GGA-PBEsol run on CaIn2Te4 (space group I4/m) finished: elastic Debye temperature = 138.4 K
r²SCAN run on BaLuO6Br (space group P312), using the BaLuO6I cell parameters (remark: without LO-TO splitting) finished: highest zone-center phonon frequency = 605 cm-1